Calculated properties

formula	system	functional	remark	result
θ-Al2O3	oxygen divacancy (VO–VO), charge +1, spin 1/2, on the O site with 3 Al at a mean 1.83 Å and the O site with 3 Al at a mean 1.79 Å, about C1 symmetry, nucleus: O with 3 Al at 1.76 to 1.88 Å, 1.78 Å from the atom with the most spin	PBEsol on HSE06 geometries	this charge is never the stable one	¹⁷O Fermi contact term -10.1 MHz; anisotropic part b of the ¹⁷O hyperfine interaction (A∥ = a_iso + 2b) -4.06 MHz; ¹⁷O NQCC 3.90 MHz; net unpaired spin inside the atomic Voronoi polyhedron 0.029 electrons
m-HfO2	Si–C complex (SiHf–CO), charge -1, spin 1/2, on the O site with 4 Hf at a mean 2.20 Å, about C1 symmetry, nucleus: O with 3 Hf at 2.06 to 2.11 Å, 2.56 Å from the atom with the most spin	HSE06 hybrid DFT	this charge is never the stable one	¹⁷O Fermi contact term -33.4 MHz; anisotropic part b of the ¹⁷O hyperfine interaction (A∥ = a_iso + 2b) -12.6 MHz; ¹⁷O NQCC 1.63 MHz; EFG asymmetry parameter η 0.55; net unpaired spin inside the atomic Voronoi polyhedron 0.079 electrons; site-projected net spin of s character (PAW sphere) 0.004 electrons